{"formula": "Ta₂TiO₆", "sg": "P4₂/mnm", "case": "(001)-oriented surface, 13.3 Å slab", "xc": "DFT-PBEsol", "calculated E_gap [eV]": 0.00}
{"formula": "HfCoNiSi3", "sg": "R3m", "xc": "r2SCAN+rVV10", "electronic density of states near the Fermi level (within about 0.4 eV) [states/eV per atom]": 0.348}
{"formula": "CdI2-type PdTe₂", "case": "Be(Pd), 1 in every 9 substituted", "xc": "r2SCAN+SOC", "remark": "doubtful: it includes the strain energy of another functional's geometry", "substitution energy [eV]": 1.15}
{"formula": "HfTi₂O₆", "sg": "Cm", "case": "V(Ti) (q = 0) (site 2 of 2), 36-atom cell, μi = μi(pure element)", "xc": "DFT-r2SCAN", "formation enthalpy [eV]": 16.05}
{"formula": "SrCa₂Mg₉", "sg": "R3̄m", "case": "Y(Ca), 1 in every 8 substituted", "xc": "AM05", "remark": "doubtful: it includes the strain energy of another functional's geometry", "substitution energy [eV]": 0.12}
{"formula": "MgZr3N", "sg": "Pm-3m", "case": "Hf substituting for Zr, 1 in 24", "xc": "DFT-r2SCAN", "substitution energy [eV]": 0.17}
{"formula": "Ca₂Pt₄CuGe₃", "sg": "P4̄m2", "case": "V(Pt) (q = 0) (site 3 of 3), 30-site supercell", "xc": "BEEF-vdW", "electronic density of states near the Fermi level (within about 0.4 eV) [states/eV per atom]": 0.486}
{"formula": "NaTePO5", "sg": "P-1", "case": "N substituting for O (site 5 of 5), 1 in 20", "xc": "r2SCAN0", "calculated energy separation between the highest filled and lowest empty states [eV]": 3.307, "total magnetic moment per cell [μ_B]": 1, "maximum local spin moment [μ_B]": 0.580}
{"formula": "beta-Y2Si2O7", "sg": "C2/m", "case": "Ta substituting for Y, 1 in 6", "xc": "MS1", "total magnetic moment per cell [μ_B]": 1.999, "maximum local spin moment [μ_B]": 1.395}
{"formula": "Mg₃Sc₂Au₂Zn", "sg": "P4̄m2", "case": "Zn(Au) (q = 0) (14-fold site), 32-site supercell", "xc": "DFT-HSE06", "electronic density of states near the Fermi level (within about 0.4 eV) [states/eV per atom]": 0.376}
{"formula": "AgCuZn₂", "sg": "I4̄m2", "xc": "SCAN+rVV10", "electronic density of states near the Fermi level (within about 0.2 eV) [states/eV per atom]": 0.222, "avg. Fermi velocity vF [10⁵ m/s]": 12.48}
{"formula": "Y₄Rh₂Au", "case": "(101̄1)-oriented slab, slab thickness of about 12 Å, indexed in the ordered cell, Y atoms nearest the surface replaced with Lu", "xc": "DFT-HSE06", "electronic density of states near the Fermi level (within about 0.2 eV) [states/eV per atom]": 0.614}
{"formula": "Au₁₃Cu₂", "sg": "P1̄", "xc": "MACE-MPA-0 (machine-learned potential)", "remark": "without LO-TO splitting", "highest optical phonon frequency at Γ [cm⁻¹]": 136}
{"formula": "Ca₃PtGa₃Sn₂", "sg": "P31m", "case": "Bi(Sn), 1 in every 6 substituted", "xc": "DFT-PBEsol", "electronic density of states near the Fermi level (within about 0.4 eV) [states/eV per atom]": 0.313}
{"formula": "V₂Pt₃Zn", "sg": "P4/mmm", "case": "(101)-oriented surface, 10.6 Å slab", "xc": "DFT-PBEsol", "magnetic moment [Bohr magnetons per atom]": 0.12}
{"formula": "TlCdCrCl₆", "sg": "P312", "xc": "MACE-MPA-0 (machine-learned potential)", "remark": "without LO-TO splitting", "highest optical phonon frequency at Γ [cm⁻¹]": 302}
{"formula": "Sc₂In₃", "sg": "P4/m", "case": "V(In) (q = 0) (next to 4 In and 8 Sc), 30-site supercell", "xc": "TM", "electronic density of states near the Fermi level (within about 0.4 eV) [states/eV per atom]": 0.753}
{"formula": "NbVO₅", "sg": "Pnma", "case": "Mg(V), 1 in every 4 substituted", "xc": "r2SCAN+rVV10", "total magnetic moment per cell [μ_B]": 3, "maximum local spin moment [μ_B]": 0.954}
{"formula": "TaW₄Mo", "sg": "P2₁/m", "case": "W(Ta) (q = 0), 24-site supercell", "xc": "DFT-HSE06", "electronic density of states near the Fermi level (within about 0.4 eV) [states/eV per atom]": 0.312}
{"formula": "Pt9Cu2In", "sg": "P4/mmm", "case": "neutral Pt vacancy (site 3 of 4), 24-atom cell", "xc": "DFT-r2SCAN", "average outward relaxation of the first-neighbor shell around the defect [Å]": -0.040, "greatest distance moved by any host atom [Å]": 0.065}
{"formula": "Zr₅CSb₃", "sg": "P6₃/mcm", "xc": "DFT-HSE06", "electronic density of states near the Fermi level (within about 0.4 eV) [states/eV per atom]": 0.464}
{"formula": "Sr₂AgBi", "sg": "Fm3̄m", "xc": "DFT-HSE06", "remark": "doubtful: the gap is so narrow that the bands may be crossed or inverted", "calculated E_gap [eV]": 0.04}
{"formula": "SrTeO₄", "sg": "C2/c", "xc": "SevenNet-0 (machine-learned potential)", "bulk modulus B0 [GPa]": 65}
{"formula": "Mn₃Co₄Ga", "sg": "I4/mmm", "xc": "DFT-r2SCAN", "lattice parameter a [Å]": 4.004, "lattice constant c [Å]": 11.43, "density [g/cm3]": 8.527, "avg. NN distance rNN [Å]": 2.442, "average distance from Mn to its 8 nearest neighbors [Å]": 2.452}
{"formula": "Y₄C₅", "sg": "Pbam", "case": "Si(C) (site 3 of 3), 1 in every 20 substituted", "xc": "HSEsol", "electronic density of states near the Fermi level (within about 0.4 eV) [states/eV per atom]": 0.235}
{"formula": "Sc2Mn2CSi2", "sg": "I4/mmm", "case": "(100) surface, 5.7 Å film", "xc": "DFT-r2SCAN", "electronic density of states near the Fermi level (within about 0.2 eV) [states/eV per atom]": 0.497, "degree of spin polarisation around EF [%]": 4.98, "maximum local spin moment [μ_B]": 3.103}
{"formula": "HfTiSSe3", "sg": "Pm", "case": "sheet, 1 layer", "xc": "rVV10", "electronic density of states near the Fermi level (within about 0.2 eV) [states/eV per atom]": 0.165}
{"formula": "Sc₂S", "sg": "P6₃mc", "xc": "GAM", "electronic density of states near the Fermi level (within about 0.4 eV) [states/eV per atom]": 0.981}
{"formula": "CaBi₂O₄", "sg": "Fdd2", "case": "(110)-oriented surface, 8.2 Å slab", "xc": "HSE12s", "remark": "doubtful: it includes the strain energy of another functional's geometry", "surface formation energy [J/m2]": 0.06}
{"formula": "ZnIn6P5As2", "sg": "C2", "case": "middle pair", "xc": "CHGNet 0.3.0+D3(BJ) (machine-learned potential)", "pair interaction energy (negative = attractive) [eV]": -0.046}
{"formula": "ZrMnGe", "sg": "I4/mmm", "xc": "DFT-r2SCAN", "V/N [Å³ per atom]": 17.6}
{"formula": "CuGeNO", "sg": "Pmc2₁", "xc": "DFT-r2SCAN", "remark": "doubtful", "directionally averaged hole effective mass (harmonic mean) [m_0]": 1.132}